Simulation summary

Formula	Symmetry	System	Functional	Remark	Result	observed
Ag<sub>2</sub>Te<sub>2</sub>Se	C2/m, monoclinic	biaxially strained by -4.5% in the (001) plane	DFT (r2SCAN)	-	longest Te–X distance (X = first-shell neighbor) 2.880 Å; strain perpendicular to the (001) plane 5.191 %	-
strontium copper chloride SrCuCl<sub>4</sub>	I4/mcm, tetragonal	-	DFT (r2SCAN)	-	atomic volume 25.0 Å³/atom	-
Ti2Mo5Co	Pmmm	+1% uniaxial strain along [100]	hybrid DFT (HSE06)	-	calculated bandgap 0.00 eV	-
U<sub>4</sub>Te<sub>3</sub>O<sub>4</sub>	I4/mmm, tetragonal	+3% uniaxial strain parallel to [001]	hybrid DFT (HSE06)	doubtful	DOS within ~0.4 eV of E<sub>F</sub> 0.476 states/eV per atom; spin polarization around the Fermi energy 97.30 %	-
scandium chromium nitride Sc<sub>3</sub>CrN	Pm-3m, cubic	-	DFT (PBEsol)	not the ground state	atomic volume 16.9 Å³/atom	-
TiSTe	P3m1, trigonal	keeping the HfSTe lattice	HSE06+D3(BJ)	-	calculated bandgap 0.47 eV	-
PbZn<sub>4</sub>S<sub>3</sub>Se<sub>2</sub>	Imm2, orthorhombic	-	vdW-DF2	doubtful: it includes the strain energy of another functional's geometry	E<sub>f</sub> -0.73 eV atom⁻¹	-
RaMnTeO<sub>6</sub>	P312, trigonal	at p = 6 GPa	hybrid DFT (HSE06)	-	maximum local spin moment 2.917 μB	-
double perovskite Ba<sub>2</sub>YNbO<sub>6</sub>	-	-	DFT (r2SCAN)	doubtful	electron effective mass 0.71 m0	-
intermetallic Ni<sub>2</sub>AuIn<sub>2</sub>	P3m1, trigonal	-	MACE-MPA-0 (machine-learned potential)	-	elastic constant C<sub>44</sub> 37.18 GPa; VRH Poisson's ratio 0.334; polycrystalline P-wave velocity 3.845 km/s; transverse elastic wave velocity in the polycrystal 1.920 km/s; Θ<sub>D</sub> (elastic) 247.0 K	-
C<sub>12</sub>H<sub>8</sub>N<sub>2</sub>O<sub>4</sub>	P-1, triclinic	at p = 1 GPa	HSE06+D3	-	longest N–X distance (X = first-shell neighbor) 1.338 Å; dilatation ΔV/V -5.682 %	-
titanium niobium sulfide TiNb<sub>3</sub>S<sub>8</sub>	P-3m1, trigonal	biaxially strained by -3% in the (0001) plane	rev-vdW-DF2	-	atomic volume 18.0 Å³/atom	-
InAl4As4Sb	I-4m2	at 8 GPa	LAK	doubtful	k (193 nm) 2.778	-
intermetallic CuAuSn<sub>6</sub>	R-3, rhombohedral	-	SG4	-	E<sub>f</sub> -0.09 eV atom⁻¹	-
tin oxide SnO	Cmce, orthorhombic	at p = 4 GPa	HSE06+D3	-	lattice parameter a 4.492 Å; b-axis lattice constant 4.963 Å; c-axis lattice parameter 11.44 Å; volumetric mass density 7.015 g/cm3; nearest-neighbor distance averaged over all atoms 2.127 Å; minimum first-shell distance around Sn 2.127 Å	SnO (P4/nmm) at ambient pressure: density = 6.5 g/cm³
S<sub>8</sub>O	Pca2<sub>1</sub>, orthorhombic	-	GW (G0W0 from r2SCAN)	-	calculated bandgap 3.83 eV	-